Calculated properties

Calculations on Bi impurity in Os (P6_3/mmc, #194) with RPBE on r²SCAN geometries (remark: the same calculation in r2SCAN missed its lab check on differences between solutes) yield an equilibrium activation enthalpy of vacancy-assisted diffusion, with its most stable site as the zero of energy of 5.13 eV.
Calculations on the amorphous phase of Ru45Al30C25 (liquid-quenched) with PBEsol (remark: some light atoms bonded to each other; a learned potential made the glass) yield a D(EF) of 0.48 states/(eV atom).
With rev-vdW-DF2, we obtain for an interstitial B atom in the subsurface layers of the Ni/Si-terminated NiSi(010) slab (b < a < c setting, B coverage 1.7 nm⁻², lowest-energy site 2.15–4.3 Å deep) a B height above the topmost atoms of the clean surface of -3.22 Å, a d_min(B–Ni) of 2.09 Å, a d_min(B–Si) of 2.10 Å and a Bader net atomic charge Q(B) of -0.89 e.
Calculations on the reaction Pt(MeCp)(CH3)3* → Pt(MeCp)(CH3)2* + CH3* on Pt(111) with harmonic transition-state theory on optB88-vdW//rev-vdW-DF2 (remark: the same calculation in rev-vdW-DF2 missed its lab check on barriers; only an estimate, as no saddle converged) yield a log₁₀ of the forward rate constant kf (s⁻¹) at 200 °C of 6.5, a log₁₀ of the forward rate constant kf (s⁻¹) at 300 °C of 7.5, a log₁₀ of the forward rate constant kf (s⁻¹) at 400 °C of 8.2 and a log10 γ at 300 °C, γ = reaction probability per gas-surface collision of 0.0.
Calculations on a Ga atom (with a share of the trapped electrons; neighbours O at 1.88, 1.90 and 2.03 Å; nearest metal Zn at 2.47 Å; 1.57 Å from the defect) at an O vacancy with one H 3.9 Å away (charge -1; as H on metal; the missing O was bonded to 1 Ga and 3 Zn; the metals nearest to the vacant site are Ga at 1.6 Å, Zn at 1.6 Å, Ga at 2.0 Å, Ga at 3.2 Å and Ga at 3.3 Å) in amorphous In-Ga-Zn oxide (In:Ga:Zn = 1:3:2) with r2SCAN (remark: a learned potential made the glass; it may ionize in a larger cell; metals trap two of the electrons, and in HSE06 such forms are almost never as stable as charge +1) yield an increase in s-electron count within the atomic sphere relative to the same atom without the defect of 0.15.
With PBEsol, we obtain for a single Zr adatom on bare MgO(100) (remark: the same calculation in r2SCAN+rVV10 missed its lab check on barriers; functionals disagree on its spin) a surface migration energy by the hopping mechanism, easiest direction of 0.700 eV.
Calculations on the elementary step N2O* → NO* + N* over Mo(110) in the presence of 1.7 adsorbed PhEt molecules per nm² (1.75 nm² cell, PhEt: ethylbenzene) with harmonic transition-state theory on r²SCAN+rVV10//rev-vdW-DF2 (remark: the same calculation in rev-vdW-DF2 missed its lab check on clean surfaces' barriers; the search may have missed a lower arrangement of the layer) yield a log10(k_rev/s⁻¹) at 300 °C, per site at unit coverages of -12.4 and a log10 of the reactive sticking probability at 300 °C, assuming no blocking by the layer of 0.0.
With r²SCAN with half a core hole, we obtain for an O atom (neighbours Zn at 1.95 Å (which has 4 O), Zn at 2.01 Å (4 O), Zn at 2.02 Å (4 O), In at 2.28 Å (6 O)) in amorphous In-Zn oxide (In:Zn = 1:3) (defect-free, quenched sample 5, 1 eV broadening, energy scale calibrated to ZnO's measured peak) (remark: such values missed their lab check; a learned potential made the glass) an oxygen K-edge XAS onset (0.25 Mb cross-section threshold) of 531.85 eV, an O K-edge absorption centroid position in the 528–548 eV window of 538.64 eV, an O K-edge XAS peak position (1st of 4 peaks) of 534.1 eV, an O K-edge absorption peak energy (2nd of 4 peaks) of 537.2 eV, a position of the 3rd of 4 oxygen K-edge X-ray absorption peaks of 539.5 eV and an oxygen K-edge absorption peak energy (4th of 4 peaks) of 546.0 eV.
With PW6B95-D3(BJ)//ωB97X-D3(BJ), we obtain for the reactant complex of the gas-phase ligand exchange TaH3Cp2 + AlCl3 → TaH2Cp2Cl + AlHCl2 (in the singlet electronic state) (remark: not checked against measurements) a relative enthalpy at 298 K (vs. separated reactants) of -139.8 kJ/mol.
Calculations on the reaction Cu(dmap)2* → Cu(dmap)* + dmap* on Al-terminated θ-CuAl2(001) precovered with 5.5 C2H5 per nm² (1.83 nm² cell, dmap: 1-dimethylamino-2-propoxide) with harmonic transition-state theory on r²SCAN+rVV10//rev-vdW-DF2 (remark: the same calculation in rev-vdW-DF2 missed its lab check on clean surfaces' barriers; the surface itself rearranges; the layer rearranges into a higher form than its reference, and a lower one may exist; any barrier to entering the layer is left out; may be too fast, as any rise to the separated fragments isn't counted) yield a log10 of the reactive sticking probability at 300 °C, assuming no blocking by the layer of -4.7.
With r²SCAN+rVV10 on r²SCAN geometries, we obtain for the recoil ejection of Al(NH2) from the surface of AlN(0001), with NH2 on three in four of the top Al atoms and NH3 on the rest (kick along the outward normal to the group Al(NH2) as a whole, which has 3 Al-N bonds to the surface and whose Al lies 2.42 Å below the highest atom, 1.00 nm² cell at 0 K) (remark: not checked against measurements) an unrelaxed removal energy of neutral Al(NH2) (all atoms fixed) of 10.09 eV.
Calculations on SrO:Ba (rock salt, 4 Ba_Sr in 16 f.u.) (one quasi-random structure, cell and atomic positions fully optimized) with r²SCAN+rVV10 (remark: not checked against measurements) yield a total energy minus that of 0.75 rock-salt SrO + 0.25 rock-salt BaO of 44.7 meV per formula unit.
Calculations on Al on Ga's site next to a vacancy of Ga in InGaZnO4 (P2/m) (with its cations ordered, net spin 1 μB at charge -2 and 0 μB at charge -3, in a metastable form at charge -3) with HISS (remark: such values missed their lab check) yield a vertical emission energy for radiative capture of an electron by the defect in charge state -2 of 0.21 eV, a vertical optical transition energy for electron ionization at q = -3 of 3.09 eV, an Eem^vert (h⁺ capture, initial q = -3) of 0.95 eV and a vertical optical transition energy for hole ionization at q = -2 of 3.83 eV.
Calculations on substitutional Ge on the Ti site in amorphous Ti35Al15N50 (arithmetic mean over sites) with r2SCAN (remark: not checked against measurements; a learned potential made the glass; some hops don't start from their lowest state; sites were chosen for an easy hop of the host's atom) yield a vacancy-mediated migration barrier into an adjacent Ti vacancy of 0.53 eV.
Calculations on the overall reaction WCl6(g) + 3 CH3CH(CH3)OH(g) → W(s) + 3 CH3C(CH3)O(g) + 6 HCl(g) with r²SCAN+rVV10//rev-vdW-DF2 (remark: this method missed its lab check, putting depositions too far uphill) yield a ΔE_elec of reaction of 3.72 eV, a Gibbs reaction energy at 200 °C, all gases at 1 bar each of -0.68 eV, a Gibbs reaction energy at 300 °C, all gases at 1 bar each of -1.44 eV and a Gibbs reaction energy at 400 °C, all gases at 1 bar each of -2.21 eV.
Calculations on an O atom (in C4H10AlO; bonded to C and Al; accepting an H bond from O) of the adsorbed product of the step O-H* + AlMe2(OiPr) → O-AlMe(OiPr)* + CH4 on Ta2O5 (amorphous, 4.7 surface OH per nm²) (surface coverage 0.79 nm⁻²) with PBEsol ΔSCF on r²SCAN+rVV10 geometries (remark: its lab check passed, but had no case like this; one small patch, and a learned potential made the glass; the surface is metastable, as it has a lower form; the product may have lower forms) yield an O 1s BE (vs. E_vac of the adsorbate-free surface, one-point calibration to experiment) of 535.79 eV and a XPS chemical shift of O 1s from the substrate component of 0.45 eV.